PBE+D3(BJ) gives a sheet of tetragonal BiOCl (space group P4/nmm) (1 layer) a formation enthalpy of -1.3 eV per atom. MACE-MPA-0+D3(BJ) (machine-learned potential) predicts that monoclinic YNbO4 (space group P2/c) has a formation enthalpy of -3.3 eV per atom.